Calculated properties

## tetragonal MoRhPt2Al4 in #99
GGA-PBEsol results
atomic volume: 14.1 A^3/atom

## orthorhombic ordered In0.5Ga0.5As0.25P0.75 in #25
PET-OMat-S (machine-learned potential) results
formation energy per atom: -0.29 eV atom⁻¹

## monoclinic Sc2S3 in #12, -2.25% axial strain in the [010] direction
DD-r2SCANH results
calculated Eg: 2.25 eV
measured: unstrained Sc2S3 (Fddd): band gap 2.8 eV

## tetragonal Zn2SbBr in #122
r²SCAN results
atomic volume: 28.4 A^3/atom